{"formula": "hcp Fe", "xc": "PBEsol", "remark": "doubtful", "density of states N(E) averaged over approximately EF ± 0.2 eV [states/eV per atom]": 1.246, "average vF [10⁵ m/s]": 3.631}
{"formula": "CrTi2HfN4", "sg": "Pmmm", "xc": "PBE", "density of states N(E) averaged over approximately EF ± 0.2 eV [states/eV per atom]": 0.392, "spin polarization P close to the Fermi level [%]": -5.59, "maximum spin magnetic moment on a single atom [μB]": 1.969}
{"formula": "Zr2CN", "sg": "P4/mmm", "case": "[001] axis strained uniaxially by +1.5%", "xc": "r²SCAN", "density of states N(E) averaged over approximately EF ± 0.2 eV [states/eV per atom]": 0.241, "average vF [10⁵ m/s]": 8.397, "strain energy [meV/atom]": 3.966, "uniaxial stress (+ tensile, − compressive) [GPa]": 6.554}
{"formula": "TiAl3-type Pd3Ta", "xc": "r²SCAN", "density of states N(E) averaged over approximately EF ± 0.2 eV [states/eV per atom]": 0.339, "average vF [10⁵ m/s]": 5.611}
{"formula": "Na", "sg": "Fm-3m", "lab value": "Na (Im-3m): plasma energy 5.91 eV (from optical plasma edge, core polarisation neglected)", "xc": "PW91", "density of states N(E) averaged over approximately EF ± 0.2 eV [states/eV per atom]": 0.443, "average vF [10⁵ m/s]": 11.06, "polarization-averaged intraband plasma energy [eV]": 6.127, "mean ρ0 × λ over crystal directions [10⁻¹⁶ Ω m²]": 14.03, "ΔE vs. BCC [meV/atom]": 3.77}
{"formula": "GeSn4", "sg": "R-3m", "xc": "LDA", "density of states N(E) averaged over approximately EF ± 0.2 eV [states/eV per atom]": 0.060}
{"formula": "Pt3NiGeSi3", "sg": "Pm", "case": "at 8 GPa", "xc": "PBE", "density of states N(E) averaged over approximately EF ± 0.2 eV [states/eV per atom]": 0.258}
{"formula": "NaSrTa2O6", "sg": "Cmmm", "case": "ε_biax = +2% in the (001) plane", "xc": "PBE", "density of states N(E) averaged over approximately EF ± 0.2 eV [states/eV per atom]": 0.171}
{"formula": "HfNbSeSTe2", "case": "free-standing 2D crystal, εyy = +4.8%, other strain components zero, y in-plane and ⊥ shortest lattice vector", "xc": "PBEsol", "remark": "doubtful", "density of states N(E) averaged over approximately EF ± 0.2 eV [states/eV per atom]": 0.615}
{"formula": "Sc2MnS4Cl2", "sg": "I4/mmm", "case": "[110]–[001] shear strain: +2.25%", "xc": "r2SCAN+rVV10", "density of states N(E) averaged over approximately EF ± 0.2 eV [states/eV per atom]": 0.569, "maximum spin magnetic moment on a single atom [μB]": 3.672}
{"formula": "TiBiFe2O6", "sg": "R3", "xc": "PBEsol", "density of states N(E) averaged over approximately EF ± 0.2 eV [states/eV per atom]": 0.778, "spin polarization P close to the Fermi level [%]": 17.93, "maximum spin magnetic moment on a single atom [μB]": 3.539}
{"formula": "Ti3Fe5", "sg": "Im-3m", "xc": "PBEsol", "density of states N(E) averaged over approximately EF ± 0.2 eV [states/eV per atom]": 0.669, "spin polarization P close to the Fermi level [%]": 38.90, "maximum spin magnetic moment on a single atom [μB]": 2.390}
{"formula": "C40 VSi2", "sg": "P6422", "xc": "PW91", "density of states N(E) averaged over approximately EF ± 0.2 eV [states/eV per atom]": 0.586}
{"formula": "ZrSnSe4", "case": "free-standing 2D crystal, uniaxially strained in-plane by +1.2%, normal to a shortest lattice vector", "xc": "PBE", "density of states N(E) averaged over approximately EF ± 0.2 eV [states/eV per atom]": 0.203, "strain energy [meV/atom]": 0.706, "uniaxial membrane stress (negative in compression) [N/m]": 0.447}
{"formula": "anti-NiAs-type NbN", "case": "P63/mmc starting geometry", "xc": "LDA", "density of states N(E) averaged over approximately EF ± 0.2 eV [states/eV per atom]": 0.210, "average vF [10⁵ m/s]": 4.424}
{"formula": "AgTe2Se", "sg": "I4/mmm", "case": "[001] axis strained uniaxially by -4.5%", "xc": "r²SCAN", "remark": "doubtful", "density of states N(E) averaged over approximately EF ± 0.2 eV [states/eV per atom]": 0.491, "strain energy [meV/atom]": 11.91}
{"formula": "AgNiSn", "sg": "I4/mmm", "xc": "PBEsol", "density of states N(E) averaged over approximately EF ± 0.2 eV [states/eV per atom]": 0.405, "VRH shear modulus G [GPa]": 39.51, "Young's modulus (Voigt–Reuss–Hill average) [GPa]": 107.2, "elastic constant C11 [GPa]": 152.4, "elastic constant C12 [GPa]": 125.0, "elastic constant C13 [GPa]": 95.52}
{"formula": "BiFeO3", "sg": "R3c", "lab value": "ordered moment 3.75 μB (R3c, for Fe)", "xc": "LDA", "remark": "not the ground state", "density of states N(E) averaged over approximately EF ± 0.2 eV [states/eV per atom]": 0.588, "spin polarization P close to the Fermi level [%]": -52.47, "maximum spin magnetic moment on a single atom [μB]": 3.044}
{"formula": "HfRuSi", "sg": "F-43m", "case": "in the HfCoSi lattice", "xc": "r²SCAN", "density of states N(E) averaged over approximately EF ± 0.2 eV [states/eV per atom]": 1.094, "average vF [10⁵ m/s]": 3.515}
{"formula": "LaGa3Te4", "sg": "I422", "xc": "r²SCAN", "density of states N(E) averaged over approximately EF ± 0.2 eV [states/eV per atom]": 0.361}
{"formula": "MnFe", "sg": "P4/mmm", "case": "ε_biax = -4.5% in the (100) plane", "xc": "LDA", "remark": "doubtful", "density of states N(E) averaged over approximately EF ± 0.2 eV [states/eV per atom]": 1.397, "average vF [10⁵ m/s]": 3.543, "strain energy [meV/atom]": 100.2, "average in-plane stress (σxx + σyy)/2 (tensile > 0) [GPa]": -37.88}
{"formula": "B2 TiPt", "sg": "Pm-3m", "xc": "revPBE", "density of states N(E) averaged over approximately EF ± 0.2 eV [states/eV per atom]": 1.467}
{"formula": "Ni3Au3Sn2", "sg": "R-3m", "xc": "r²SCAN", "density of states N(E) averaged over approximately EF ± 0.2 eV [states/eV per atom]": 0.435}
{"formula": "WMoTe2S2", "case": "free-standing 2D crystal", "xc": "r²SCAN", "density of states N(E) averaged over approximately EF ± 0.2 eV [states/eV per atom]": 0.319}